With r2SCAN meta-GGA, we obtain for hexagonal SrIr3Al2 (P6/mmm) a n(Ir 5d) per atom summed over filled states of 8.3, a mean energy of the filled iridium 5d states measured from the Fermi level of -2.53 eV, a n(Al 3p) per atom summed over filled states of 2.1 and a mean energy of the filled aluminum 3p states measured from the Fermi level of -3.75 eV.
With r²SCAN+rVV10, we obtain for Ga2Te5 (I4/m) a n(Ga 4s) per atom summed over filled states of 1.2, an occupied Ga 4s band centre relative to the VBM of -6.62 eV, a n(Ga 4p) per atom summed over filled states of 1.9, a n(Te 5s) per atom summed over filled states of 1.8, an occupied Te 5s band centre relative to the VBM of -10.69 eV and a n(Te 5p) per atom summed over filled states of 4.1.
Calculations on Zr2VRu5B2 (P4/mbm) with r2SCAN meta-GGA yield a n(Zr 4d) per atom summed over filled states of 2.9, a mean energy of the filled zirconium 4d states measured from the Fermi level of -2.72 eV, a n(V 3d) per atom summed over filled states of 3.7, a mean energy of the filled vanadium 3d states measured from the Fermi level of -2.30 eV, a n(Ru 4d) per atom summed over filled states of 7.3 and a mean energy of the filled ruthenium 4d states measured from the Fermi level of -2.75 eV.
Calculations on rhombohedral InSbTe2 (R3m) with r²SCAN+rVV10 yield a n(Te 5s) per atom summed over filled states of 1.8, a mean energy of the filled tellurium 5s states measured from the Fermi level of -11.59 eV, a n(Te 5p) per atom summed over filled states of 4.3 and a mean energy of the filled tellurium 5p states measured from the Fermi level of -3.17 eV.
With r2SCAN meta-GGA, we obtain for MgAlGe (Pnma) a n(Al 3p) per atom summed over filled states of 2.2, a mean energy of the filled aluminum 3p states measured from the Fermi level of -5.00 eV, a n(Ge 4s) per atom summed over filled states of 1.5, a mean energy of the filled germanium 4s states measured from the Fermi level of -8.96 eV, a n(Ge 4p) per atom summed over filled states of 3.5 and a mean energy of the filled germanium 4p states measured from the Fermi level of -3.80 eV.
With r2SCAN meta-GGA, we obtain for Cs3RbCd2F9 (P-3m1) a n(Cs 5p) per atom summed over filled states of 6.0, a mean energy of the filled cesium 5p states measured from the Fermi level of -5.35 eV, a n(Rb 4p) per atom summed over filled states of 5.9, a mean energy of the filled rubidium 4p states measured from the Fermi level of -7.32 eV, a n(Cd 4d) per atom summed over filled states of 9.8 and a mean energy of the filled cadmium 4d states measured from the Fermi level of -5.50 eV.
Calculations on triclinic BaAu2SiSeS3 (P1) with r²SCAN+rVV10 yield a n(Ba 5p) per atom summed over filled states of 6.0, an occupied Ba 5p band centre relative to the VBM of -13.48 eV, a n(Au 5d) per atom summed over filled states of 9.6, an occupied Au 5d band centre relative to the VBM of -3.70 eV, a n(Si 3p) per atom summed over filled states of 2.2 and a n(Se 4p) per atom summed over filled states of 4.7.
With r2SCAN meta-GGA, we obtain for larsenite (PbZnSiO4) a n(Si 3p) per atom summed over filled states of 0.9, an occupied Si 3p band centre relative to the VBM of -4.32 eV, a n(O 2p) per atom summed over filled states of 5.2 and an occupied O 2p band centre relative to the VBM of -2.86 eV.
Calculations on hexagonal TbCuGe (P63mc) with r2SCAN meta-GGA yield a n(Tb 5d) per atom summed over filled states of 2.1, a mean energy of the filled terbium 5d states measured from the Fermi level of -2.90 eV, a n(Cu 3d) per atom summed over filled states of 9.7, a mean energy of the filled copper 3d states measured from the Fermi level of -3.58 eV, a n(Ge 4s) per atom summed over filled states of 1.4 and a mean energy of the filled germanium 4s states measured from the Fermi level of -9.11 eV.
With r2SCAN meta-GGA, we obtain for B8 AlP a n(Al 3p) per atom summed over filled states of 1.8, a n(P 3p) per atom summed over filled states of 3.9 and a mean energy of the filled phosphorus 3p states measured from the Fermi level of -3.19 eV.
Calculations on monoclinic Sr8MgAg2 (C2/m) with r2SCAN meta-GGA yield a n(Ag 4d) per atom summed over filled states of 9.9 and a mean energy of the filled silver 4d states measured from the Fermi level of -4.96 eV.
With r2SCAN meta-GGA, we obtain for tetragonal Mg2Ni2Zn (P4/mbm) a n(Ni 3d) per atom summed over filled states of 9.1, a mean energy of the filled nickel 3d states measured from the Fermi level of -1.91 eV, a n(Zn 3d) per atom summed over filled states of 10 and a mean energy of the filled zinc 3d states measured from the Fermi level of -7.42 eV.
Calculations on monoclinic C4H9Br3FMnN (P21) with r²SCAN+rVV10 yield a n(N 2p) per atom summed over filled states of 3.6, an occupied N 2p band centre relative to the VBM of -8.15 eV, a n(H 1s) per atom summed over filled states of 0.6, an occupied H 1s band centre relative to the VBM of -6.43 eV, a n(Mn 3d) per atom summed over filled states of 5.3 and an occupied Mn 3d band centre relative to the VBM of -2.24 eV.
Calculations on C10H18N8S2 (C2/c) with r²SCAN+rVV10 yield a n(S 3p) per atom summed over filled states of 3.9 and an occupied S 3p band centre relative to the VBM of -2.71 eV.
With r2SCAN meta-GGA, we obtain for tetragonal Ba2PdZn4Ga3 (P-4m2) a n(Ba 5p) per atom summed over filled states of 6.0, a mean energy of the filled barium 5p states measured from the Fermi level of -13.37 eV, a n(Pd 4d) per atom summed over filled states of 9.6, a mean energy of the filled palladium 4d states measured from the Fermi level of -2.74 eV, a n(Zn 3d) per atom summed over filled states of 10 and a mean energy of the filled zinc 3d states measured from the Fermi level of -7.27 eV.
With r2SCAN meta-GGA, we obtain for hexagonal CaGa4Al (P6/mmm) a n(Ga 4s) per atom summed over filled states of 1.2, a mean energy of the filled gallium 4s states measured from the Fermi level of -6.11 eV, a n(Ga 4p) per atom summed over filled states of 2.2, a mean energy of the filled gallium 4p states measured from the Fermi level of -3.58 eV, a n(Al 3p) per atom summed over filled states of 1.8 and a mean energy of the filled aluminum 3p states measured from the Fermi level of -4.64 eV.
With r2SCAN meta-GGA, we obtain for cubic La2NiGa6 (Fm-3m) a n(Ga 4s) per atom summed over filled states of 1.1, a mean energy of the filled gallium 4s states measured from the Fermi level of -6.10 eV, a n(Ga 4p) per atom summed over filled states of 2.0 and a mean energy of the filled gallium 4p states measured from the Fermi level of -2.98 eV.
Calculations on tetragonal Ni4RhPt (P4/mmm) with r2SCAN meta-GGA yield a n(Ni 3d) per atom summed over filled states of 8.8, a mean energy of the filled nickel 3d states measured from the Fermi level of -2.26 eV, a n(Rh 4d) per atom summed over filled states of 8.3, a mean energy of the filled rhodium 4d states measured from the Fermi level of -3.03 eV, a n(Pt 5d) per atom summed over filled states of 9.0 and a mean energy of the filled platinum 5d states measured from the Fermi level of -3.91 eV.
Calculations on Cs2K3NpO6 (C2/m) with r2SCAN meta-GGA yield a n(Np 5f) per atom summed over filled states of 3.5, an occupied Np 5f band centre relative to the VBM of -1.60 eV, a n(O 2p) per atom summed over filled states of 4.8 and an occupied O 2p band centre relative to the VBM of -1.42 eV.
Calculations on La4Ga (P-421c) with r2SCAN meta-GGA yield a n(La 5d) per atom summed over filled states of 2.2, a mean energy of the filled lanthanum 5d states measured from the Fermi level of -1.02 eV, a n(La 4f) per atom summed over filled states of 0.1, a mean energy of the filled lanthanum 4f states measured from the Fermi level of -0.67 eV, a n(Ga 4s) per atom summed over filled states of 1.2 and a mean energy of the filled gallium 4s states measured from the Fermi level of -5.77 eV.
With r2SCAN meta-GGA, we obtain for orthorhombic AgRhSnS4 (Imma) a n(Sn 5p) per atom summed over filled states of 1.9, a n(S 3p) per atom summed over filled states of 4.6 and an occupied S 3p band centre relative to the VBM of -3.29 eV.
Calculations on orthorhombic BiMn2PtO8 (Cmmm) with r²SCAN+U yield a n(Pt 5d) per atom summed over filled states of 7.5, a mean energy of the filled platinum 5d states measured from the Fermi level of -4.60 eV, a n(O 2p) per atom summed over filled states of 4.9 and a mean energy of the filled oxygen 2p states measured from the Fermi level of -4.19 eV.
Calculations on orthorhombic Rb2PdI3F (Amm2) with r²SCAN+rVV10 yield a n(F 2p) per atom summed over filled states of 5.7 and an occupied F 2p band centre relative to the VBM of -3.95 eV.
With r2SCAN meta-GGA, we obtain for LaCo4Al (Cmmm) a n(La 5d) per atom summed over filled states of 2.6, a mean energy of the filled lanthanum 5d states measured from the Fermi level of -2.62 eV, a n(La 4f) per atom summed over filled states of 0.2, a mean energy of the filled lanthanum 4f states measured from the Fermi level of -1.85 eV, a n(Co 3d) per atom summed over filled states of 7.7 and a mean energy of the filled cobalt 3d states measured from the Fermi level of -2.66 eV.